| Compound | Symmetry | Theory | Result |
|---|---|---|---|
| Au3Sb | No. 63 | r2SCAN meta-GGA | resistivity × MFP, worst axis 17.0 ×10⁻¹⁶ Ω m² |
| Pd6Y5Ca | No. 71 | r2SCAN meta-GGA | color coordinate L* 77; CIELAB red-green coordinate a* 6; b* 18; chroma (C*ab) 19 |